Computed values

- bare TiN(100), reaction [C4H10N]* + MoO2Cl2 → Cl* + [C4H10N]MoO2Cl* at a full inhibitor layer of butylamine (bound by BuNH2 → C4H10N* + ½ H2; 5.6 per nm²), less one molecule per cell,, 1.78 nm² cell, gas at 10 Pa: transition-state theory on r2SCAN+rVV10 (remark: not checked against measurements; from a constrained structure, not a true saddle; no saddle was found; with estimated vibrations) log10 of the forward rate per site in s⁻¹ at 400 °C, ignoring the reverse reaction 4.2
- bare Ru(0001), reaction Ru(EtCp)2 → C14H17Ru* + H* (by C-H scission; Ru(EtCp)2 = bis(ethylcyclopentadienyl)ruthenium) at a full inhibitor layer of pinacolborane (bound by HBpin → BC6H12O2* + ½ H2; 2.5 per nm²), less one molecule per cell,, 1.57 nm² cell: r2SCAN+rVV10 (remark: an unconfirmed saddle) C–H distance of the forming or breaking bond in the activated complex 1.42 Å, H–Ru distance of the forming or breaking bond in the activated complex 1.67 Å, C–Ru distance of the forming or breaking bond in the activated complex 2.09 Å
- a-SiO2 (4.1 OH/nm²), reaction O-[C3H9Si]* + GaMe3 → O-GaMe2* + [C3H9Si]Me (GaMe3 = trimethylgallium) at a full inhibitor layer of (dimethylamino)trimethylsilane (bound by SiMe3(NMe2) + H* → SiC3H9* + C2H7N; 2.8 per nm²), less one molecule per cell,, 1.45 nm² slab cell, gas phase at 10 Pa: transition-state theory on optB88-vdW//r2SCAN+rVV10 (remark: not checked against measurements; includes a rearrangement of the surface; one patch of a glass that a learned potential made; the slab has a lower form; with estimated vibrations) base-10 logarithm of the per-site net rate in s⁻¹ at 150 °C, assuming no competing reactions -20.6, base-10 logarithm of the per-site net rate in s⁻¹ at 250 °C, assuming no competing reactions -17.1, base-10 logarithm of the per-site net rate in s⁻¹ at 350 °C, assuming no competing reactions -14.6
- native oxide of molybdenum, modeled as amorphous MoO3 with 4.1 OH per nm², reaction [C2H3O2]* + MoCl5 → Cl* + [C2H3O2]MoCl4* at a full inhibitor layer of acetic acid (bound by AcOH + OH* → C2H3O2* + H2O; 4.1 per nm²), less one molecule per cell,, 1.46 nm² slab cell, gas phase at 10 Pa: transition-state theory on r2SCAN+rVV10 (remark: not checked against measurements; an unconfirmed saddle; one patch of a glass that a learned potential made; the reference layer relaxed to a lower form; with estimated vibrations) log10 of the attempt frequency for reaction from the adsorbed state in s⁻¹ at 400 °C 13.2, log10 of the rate constant from the adsorbed state in s⁻¹ at 400 °C 2.5
- a-HfO2 (6.7 OH/nm²), GaCl3 adsorbed on a full inhibitor layer of (dimethylamino)trimethylsilane (bound by SiMe3(NMe2) + H* → SiC3H9* + C2H7N; 2.5 per nm²), simulation cell cross-section 1.19 nm²: transition-state theory on rev-vdW-DF2//r2SCAN+rVV10 (remark: not checked against measurements; one patch of a glass that a learned potential made; with estimated vibrations) molecular desorption activation energy from the local Arrhenius slope at 250 °C 1.49 eV, lg(k_des/s⁻¹), molecular desorption, T = 150 °C 0.4, lg(k_des/s⁻¹), molecular desorption, T = 250 °C 3.8, lg(k_des/s⁻¹), molecular desorption, T = 350 °C 6.1
- clean (110) facet of W, reaction Mo(NMe2)4 → Mo(NMe2)3* + NMe2* (Mo(NMe2)4 = tetrakis(dimethylamido)molybdenum) at a full inhibitor layer of aniline (bound by aniline → C6H6N* + ½ H2; 2.7 per nm²), simulation cell cross-section 1.48 nm²: r2SCAN+rVV10 (remark: not checked against measurements; from a constrained structure, not a true saddle; its electronic state is in doubt) ΔE‡ relative to the separated reactants 3.26 eV, activation energy from the adsorbed state 4.07 eV, change in transition-state energy due to the inhibitor (inhibited − uninhibited, most favorable site on each) 8.07 eV
- clean (110) facet of Mo, dicarbonyl(methylcyclopentadienyl)(nitrosyl)molybdenum adsorbed on a full inhibitor layer of aniline (bound by aniline → C6H6N* + ½ H2; 2.6 per nm²), simulation cell cross-section 1.54 nm²: transition-state theory on r2SCAN+rVV10 (remark: not checked against measurements; with estimated vibrations) molecular desorption activation energy from the local Arrhenius slope at 250 °C 0.64 eV, log10 of the frequency factor for molecular desorption in s⁻¹ at 250 °C 17.9, lg(k_des/s⁻¹), molecular desorption, T = 150 °C 10.3, lg(k_des/s⁻¹), molecular desorption, T = 250 °C 11.8, lg(k_des/s⁻¹), molecular desorption, T = 350 °C 12.7
- amorphous WO3 with 4.1 OH/nm² (model of the native oxide on W), reaction O-H* + HfCl4 → O-HfCl3* + HCl at a full inhibitor layer of 3-hexyne (bound by hexyne + H* → C6H11*; 2.7 per nm²), less one molecule per cell,, 1.46 nm² slab cell, gas phase at 10 Pa: transition-state theory on rev-vdW-DF2//r2SCAN+rVV10 (remark: not checked against measurements; one patch of a glass that a learned potential made; with estimated vibrations) base-10 logarithm of the per-site net rate in s⁻¹ at 150 °C, assuming no competing reactions 1.2, base-10 logarithm of the per-site net rate in s⁻¹ at 250 °C, assuming no competing reactions 1.0, base-10 logarithm of the per-site net rate in s⁻¹ at 350 °C, assuming no competing reactions 0.9
- Si(100)-(2×1), with one NH2 and one H on each dimer, and every NH2 on the same side of the row, reaction Si-H* + RuCp2 → Si-Ru(C5H5)* + CpH (RuCp2 = bis(cyclopentadienyl)ruthenium), 1.18 nm² cell, gas at 10 Pa: transition-state theory on optB88-vdW//r2SCAN+rVV10 (remark: r2SCAN+rVV10 missed its lab check on sticking probabilities) log10 of the rate constant from the adsorbed state in s⁻¹ at 250 °C -6.2
- clean (111) facet of Cu, reaction Mo(PhEt)2 → Mo(PhEt)* + PhEt* (Mo(PhEt)2 = bis(ethylbenzene)molybdenum), 1.48 nm² slab cell, gas phase at 10 Pa: transition-state theory on rev-vdW-DF2//r2SCAN+rVV10 (remark: this method missed its lab check on sticking probabilities; a structure isn't fully relaxed; the path was followed in a higher electronic state; the saddle covers only part of the step) log10 kr (reverse reaction, kr in s⁻¹) at 250 °C -0.4
- uncovered cubic TaN(100) in a distorted form, reaction Ru(EtCp)(NC4H4) → Ru(EtCp)* + NC4H4* (Ru(EtCp)(NC4H4) = (ethylcyclopentadienyl)(pyrrolyl)ruthenium), 1.54 nm² slab cell, gas phase at 10 Pa: transition-state theory on rev-vdW-DF2//r2SCAN+rVV10 (remark: this method missed its lab check on sticking probabilities; a higher saddle may lie on the way; a structure isn't fully relaxed; its electronic state is in doubt; the adsorbed molecule has a nearly broken bond; the ideal slab's distortion is peculiar to this cell) Ea(from adsorbed state, 250 °C) in the Arrhenius rate law 0.38 eV, log10 of the rate constant from the adsorbed state in s⁻¹ at 250 °C 9.2, log10 of the forward rate per site in s⁻¹ at 250 °C, ignoring the reverse reaction 4.2
- H-terminated 4H-SiC(0001) (one H per surface Si atom), reaction Si-H* + Ru(tmm)(CO)3 → Si-Ru(CO)3(tmm·H)* (Ru(tmm)(CO)3 = tricarbonyl(trimethylenemethane)ruthenium), 0.98 nm² slab cell, gas phase at 10 Pa: transition-state theory on HSE06-D3(BJ)//r2SCAN+rVV10 (remark: r2SCAN+rVV10 missed its lab check on sticking probabilities; on the hexagonally stacked one of this polytype's two terraces; with estimated vibrations) log10 of the rate constant from the adsorbed state in s⁻¹ at 250 °C -6.0
- clean (111) facet of Rh, reaction MoO2Cl2 → MoO2Cl* + Cl* at a full inhibitor layer of butanethiol (bound by BuSH → C4H9S* + ½ H2; 7.0 per nm²), simulation cell cross-section 0.99 nm²: rev-vdW-DF2//r2SCAN+rVV10 (remark: not checked against measurements; an inhibitor lifts off the surface, over an unknown barrier; an unconfirmed saddle; includes a rearrangement of the surface; its electronic state is in doubt; r2SCAN+rVV10's magnetism here may be an artefact; the inhibitors move aside, over an unknown barrier) ΔE‡ relative to the separated reactants 1.12 eV, activation energy from the adsorbed state 1.54 eV
- amorphous Al2O3 with a surface F density of 7.2 nm⁻², reaction MoCl5 → MoCl4* + Cl*, simulation cell cross-section 1.11 nm²: r2SCAN+rVV10 (remark: not checked against measurements; one patch of a glass that a learned potential made; the slab has a lower form) reaction energy from the separated reactants to the adsorbed products -1.21 eV
- bare TiC(100) vs. amorphous SiO2 (4.1 OH nm⁻²), initial uptake of RuO4 with no inhibitor, partial pressure of the precursor: 10 Pa: transition-state theory on rev-vdW-DF2//r2SCAN+rVV10 (no better than guessing on published processes) (remark: this method missed its lab check on sticking probabilities; first steps on ideal surfaces, not a film's selectivity; one patch of a glass that a learned potential made; the limits are for a further step that takes 1 s or no time; the slab has a lower form; this approach missed its lab check on selectivity; uptake on TiC(100) may be too high) lower-bound log₁₀ uptake-rate ratio, TiC(100)/SiO2, at 150 °C 12.2, lower-bound log₁₀ uptake-rate ratio, TiC(100)/SiO2, at 250 °C 10.7, lower-bound log₁₀ uptake-rate ratio, TiC(100)/SiO2, at 350 °C 9.6, upper bound of the log10 uptake-rate ratio of TiC(100) to SiO2 at 150 °C 24.7, upper bound of the log10 uptake-rate ratio of TiC(100) to SiO2 at 250 °C 23.1, upper bound of the log10 uptake-rate ratio of TiC(100) to SiO2 at 350 °C 21.9
- hydroxylated (0001) face of hexagonal wurtzite ZnO with OH in bridging positions at 5.6 groups per nm², HfCl4 adsorbed on a full inhibitor layer of (dimethylamino)trimethylsilane (bound by SiMe3(NMe2) + H* → SiC3H9* + C2H7N; 2.8 per nm²), simulation cell cross-section 1.44 nm²: optB88-vdW//r2SCAN+rVV10 (remark: not checked against measurements; it binds more strongly between the inhibitors; the polar slab has an unscreened field) energy of molecular adsorption, with negative values meaning bound -0.45 eV
- amorphous Si3N4 film surface with NH2 and NH site densities of 4.3 and 4.3 nm⁻², respectively, reaction N-H* + HfCp(NMe2)3 → N-Hf(C5H5)(NMe2)2* + HNMe2 (HfCp(NMe2)3 = (cyclopentadienyl)tris(dimethylamido)hafnium), simulation cell cross-section 1.16 nm²: r2SCAN+rVV10 (remark: one patch of a glass that a learned potential made; the slab has a lower form) dTS(H–N) of the bond formed in the reaction 1.35 Å, dTS(Hf–N) of the bond formed in the reaction 2.56 Å, dTS(N–H) of the bond cleaved in the reaction 1.25 Å, dTS(Hf–N) of the bond cleaved in the reaction 2.26 Å, lower bound on the imaginary frequency along the reaction coordinate at the transition state 925 cm^-1, zero-point energy difference between the transition state and the separated reactants -0.03 eV
- clean (110) facet of Ta, reaction MoF6 → MoF4* + F* + F* (in which further bonds part too), 1.23 nm² slab cell, gas phase at 10 Pa: transition-state theory on rev-vdW-DF2//r2SCAN+rVV10 (remark: this method missed its lab check on sticking probabilities; a higher saddle may lie on the way; a lower path may exist; from a constrained structure, not a true saddle; its electronic state is in doubt; other bonds change too; the adsorbed molecule has a nearly broken bond; the path was followed in a higher electronic state; with estimated vibrations) log10 of the rate constant from the adsorbed state in s⁻¹ at 250 °C 10.9
- (2×1)-reconstructed Si0.5Ge0.5(100) with each dimer atom capped by one Cl, reaction SiCl4 → SiCl3* + Cl* (opening one of the surface's Si-Ge bonds), simulation cell cross-section 1.22 nm²: r2SCAN+rVV10 (remark: not checked against measurements; one random arrangement of the alloy) reaction energy from the separated reactants to the adsorbed products 1.36 eV
- clean TiN(100) slab versus an a-Si3N4 slab with mixed termination (4.3 NH2 + 4.3 NH per nm²), initial uptake of bis(acetylacetonato)dicarbonylruthenium with no inhibitor, partial pressure of the precursor: 10 Pa: transition-state theory on rev-vdW-DF2//r2SCAN+rVV10 (no better than guessing on published processes) (remark: this method missed its lab check on sticking probabilities; first steps on ideal surfaces, not a film's selectivity; one patch of a glass that a learned potential made; the slab has a lower form; this approach missed its lab check on selectivity; uptake on Si3N4 may be too low; uptake on TiN(100) may be too high) lg of the uptake rate on TiN(100) relative to that on Si3N4, at 150 °C 13.9, lg of the uptake rate on TiN(100) relative to that on Si3N4, at 250 °C 12.5, lg of the uptake rate on TiN(100) relative to that on Si3N4, at 350 °C 11.6